According to DD-RSH-CAM with spin-orbit coupling, ordered Cd0.5Zn0.5O (space group Pna21) has a computed excess of the least direct gap over the band gap by DD-RSH-CAM of 0.00 eV.
At the DD-RSH-CAM with spin-orbit coupling level, ordered Mg0.5Zn0.5Te (space group I-42d) shows a computed excess of the least direct gap over the band gap by DD-RSH-CAM of 0.00 eV.
According to DD-RSH-CAM with spin-orbit coupling, PdCs2Te2 (space group Immm) has a computed excess of the least direct gap over the band gap by DD-RSH-CAM of 0.76 eV.
At the DD-RSH-CAM level, Be3LiNaO4 (space group C2/m) shows a computed excess of the least direct gap over the band gap by DD-RSH-CAM of 0.21 eV.
At the DD-RSH-CAM with spin-orbit coupling level, ZrOs2Si (space group Fm-3m) shows a computed excess of the least direct gap over the band gap by DD-RSH-CAM of 0.57 eV.
According to DD-RSH-CAM with spin-orbit coupling, Mg3Ba3Li2K4H18 (space group P-3m1) has a computed excess of the least direct gap over the band gap by DD-RSH-CAM of 0.28 eV.
At the DD-RSH-CAM with spin-orbit coupling level, Ga2Cu2Li4Cs4Se5S3 (space group C2) shows a computed excess of the least direct gap over the band gap by DD-RSH-CAM of 0.01 eV.
According to DD-RSH-CAM with spin-orbit coupling, BeGeAs2 (space group Pna21) has a computed excess of the least direct gap over the band gap by DD-RSH-CAM of 0.34 eV.